fluorinated silica glass (SiOF) at 7 at.% F (simulated as Si₃₆F₈O₆₈), one Kr atom, at one cell's lowest site, centred 3.07 Å from the nearest atom of the undisturbed glass, closest contact Kr to F 3.13 Å | PBE0-D3(BJ) on r²SCAN+rVV10 geometries (remark: not checked against measurements; the glass is a bond-switching model) | E_sol (vs. free gas, < 0 if bound) -0.28 eV
reaction H2* + Cl* → HCl* + H* on Si/Ti-terminated C54-TiSi2(131) (axes a < b < c) | RPBE//rev-vdW-DF2 (remark: freeing the products takes more than this barrier; a reactant or product has no intact minimum) | barrier height from the separately adsorbed reactants 1.58 eV